First-principles data

Calculations on brittle cleavage along a (0001) sheet of V solutes occupying Co lattice sites in cobalt metal in P6_3/mmc (V at the cleaved surface after relaxation, V areal density 4.78 nm⁻², i.e. 1 per 4 in-plane primitive cells, uncharged cell, interlayer spacing 1.98 Å at the cut) with PBEsol yield a work function (of the face with V) of 5.07 eV. Calculations on the gas-phase reaction LaBr3 + NH3 → LaBr2(NH2) + HBr with ωB97M(2)//PBE0-D3(BJ) (remark: not checked against measurements) yield a reaction enthalpy at 298 K of 122.9 kJ/mol. With HSE06, we obtain for Cu_Si in elemental silicon (remark: a charge may not be stable; this method missed its lab check) a lowest stable charge of -2 e. With r2SCAN ΔSCF on r2SCAN+rVV10 geometries, we obtain for a C atom (in C2H5S; bonded to 3 H and C) of the adsorbed product of the step EtSH → SEt* + H* (EtSH dissociates at a bond to H) on bare W(110) (coverage 0.88 per nm²) (remark: its lab check passed, but had no case like this; the product may have lower forms) a core-level C 1s binding energy (from the Fermi level, calibrated to one measured line) of 285.06 eV. Calculations on the isolated neutral Ca–Cd diatomic system (lowest state found, E(AB) − E(A) − E(B)) with scalar-relativistic Hartree-Fock (remark: not checked against measurements) yield an interaction energy (0.6 Å apart) of 988.0 eV, an interaction energy (0.7 Å apart) of 572.0 eV, an interaction energy (0.8 Å apart) of 343.2 eV, an interaction energy (0.9 Å apart) of 216.8 eV, an interaction energy (1 Å apart) of 143.0 eV and an interaction energy (1.1 Å apart) of 97.29 eV. Calculations on an O atom (bonded to 4 Zn; 3.05 Å from the defect) at an O vacancy holding one H (charge +1; as H on metal; the missing O was bonded to 1 In, 1 Ga and 2 Zn; nearest metals Ga at 1.9 Å, Zn at 2.0 Å, Zn at 2.4 Å, In at 2.8 Å and Zn at 3.6 Å) in In-Ga-Zn oxide (amorphous, 1:3:6 metal atomic ratio) with r2SCAN (remark: not checked against measurements; a learned potential made the glass; without the cell's charged background, about 0.2 eV higher per unit of positive charge; with the core hole its sign may differ) yield an initial-state O 1s binding-energy shift (relative to its element's mean in the defect-free film) of 0.47 eV and an initial-state O 1s binding-energy shift (relative to the same atom without the defect) of 0.30 eV. With r2SCAN+rVV10, we obtain for a freestanding (011)-oriented Hf0.5Zr0.5O2 thin film 8 cation layers thick, cut from the ferroelectric orthorhombic Pca2_1 phase (polarization along c, alternating Hf and Zr planes, 2 O per 37 Å² cell on each surface replaced by 2 F each) (remark: not checked against measurements; includes the effect of the field from its faces' net charge) an excess energy per surface area (mean of both faces, relative to the crystal and free HF and H2O at 0 K) of -0.115 J/m² and an energy relative to the bulk monoclinic (P21/c) phase and free HF and H2O at 0 K of 5.2 meV per cation. Calculations on the reaction Mo(C6H6)(CO)3* + O* → Mo(CO)3* + cyclo[CH(O)CHCHCHCHCH]* on Mo(110) with optB88-vdW//rev-vdW-DF2 (remark: the same calculation in rev-vdW-DF2 missed its lab check; only an estimate, as no saddle converged) yield an activation barrier from the separately adsorbed reactants of 3.36 eV. With r2SCAN, we obtain for copper in Fm-3m (strained along the (110) plane normal, no lateral cell relaxation) (remark: past the first instability in r2SCAN) a true tensile stress (at 15% tensile strain) of 19.0 GPa, a true tensile stress (at 18% tensile strain) of 20.2 GPa, a true tensile stress (at 21% tensile strain) of 21.0 GPa, a true tensile stress (at 24% tensile strain) of 21.5 GPa, a true tensile stress (at 27% tensile strain) of 21.9 GPa and a true tensile stress (at 30% tensile strain) of 22.2 GPa. Calculations on gaseous BF3 (name: boron trifluoride) with binary-encounter-Bethe (BEB) theory on Hartree-Fock orbitals with an ωB97M-V threshold (remark: not checked against measurements; its ionization threshold is unsure) yield an electron-impact ionization rate coefficient (Maxwellian electrons, kT = 2 eV) of 3.1e-18 m³/s, an electron-impact ionization rate coefficient (Maxwellian electrons, kT = 3 eV) of 7.6e-17 m³/s, an electron-impact ionization rate coefficient (Maxwellian electrons, kT = 5 eV) of 1.2e-15 m³/s and an electron-impact ionization rate coefficient (Maxwellian electrons, kT = 10 eV) of 1.3e-14 m³/s. Calculations on the initial uptake of BCl3 with no inhibitor on 2×1 reconstruction of Si(100) saturated with one Cl per dimer atom, compared against amorphous SiO2 carrying 4.1 OH per nm² (precursor pressure of 10 Pa) with transition-state theory on optB88-vdW//r2SCAN+rVV10 (no better than guessing on published processes) (remark: r2SCAN+rVV10 missed its lab check on sticking probabilities; first steps on ideal surfaces, not a film's selectivity; one patch of a glass that a learned potential made; the limits are for a further step that takes 1 s or no time; the slab has a lower form; this approach missed its lab check on selectivity) yield a lower limit of log10 of the uptake rate on Cl-terminated Si over that on SiO2 (400 °C) of -27.5, a lower limit of log10 of the uptake rate on Cl-terminated Si over that on SiO2 (500 °C) of -25.5, a lower limit of log10 of the uptake rate on Cl-terminated Si over that on SiO2 (600 °C) of -24.0, a upper limit of log10 of the uptake rate on Cl-terminated Si over that on SiO2 (400 °C) of -22.6, a upper limit of log10 of the uptake rate on Cl-terminated Si over that on SiO2 (500 °C) of -19.8 and a upper limit of log10 of the uptake rate on Cl-terminated Si over that on SiO2 (600 °C) of -17.6. Calculations on the gas-phase reaction NHF2 → NF2 + H with a collision-limit estimate on PBE0-D3(BJ) (remark: not checked against measurements) yield a log10 of an upper bound on the high-pressure rate constant in s⁻¹ (200 °C) of -15.5, a log10 of an upper bound on the high-pressure rate constant in s⁻¹ (300 °C) of -9.9 and a log10 of an upper bound on the high-pressure rate constant in s⁻¹ (400 °C) of -6.0. With r2SCAN-D4/SMD//B3LYP-D4, we obtain for the aqueous cleavage of the Si-H bond of Si(SiH3)(CH3)(OH)-H (a cluster model of silicon with carbon) by F⁻ (associative alternative to the lowest reaction path identified, at 1 M etchant with 3 more explicit waters) (remark: this method missed its lab check) a Gibbs energy barrier at 25 °C (largest rise from the reactants or any minimum reached first) of 67.7 kJ/mol. Calculations on the etch reaction LiF(s) + HBr(g) → LiBr(g) + HF(g) of LiF(s) in Fm-3m with HSE06-D3(BJ)//r2SCAN+rVV10 (remark: only r2SCAN+rVV10 has a lab check's verdict) yield an overall reaction energy per atom removed of 2.57 eV. Calculations on the reaction InCl3(CH3CN)* + CH3CN(g) → InCl3(CH3CN)2* at a top In atom (originally bonded to 5 O) on clean In2O3(111) surface of the bixbyite phase (lateral cell area of 1.78 nm²) with r2SCAN+rVV10 (remark: not checked against measurements; a state may be metastable) yield a reaction energy of the ligand's uptake of -0.99 eV. Calculations on a free-standing (111) film of 5 cation layers cut from cubic (fluorite, Fm-3m) CeO2 (with 1 H2O taken up on each face per 51 Å² cell) with PBEsol on r2SCAN+rVV10 geometries (remark: the same calculation in r2SCAN+rVV10 missed its lab check) yield a surface energy (mean of both faces, relative to the crystal and free H2O at 0 K) of 0.63 J/m2 and an energy change from the bare film (per H2O taken up, negative if favorable) of -0.614 eV.